Simulation summary

[PBEsol] tetragonal Al3InSb4 (I-42m, no. 121), +2% isotropic strain within the (100) plane (remark: doubtful): static permittivity = 15.1